Simulation summary

Crystal	Symmetry	Method	Lowest Γ-point phonon frequency excluding acoustic modes (imaginary reported as negative) [cm-1]
Ni7Pt5	P2	MEAM (force field)	70.39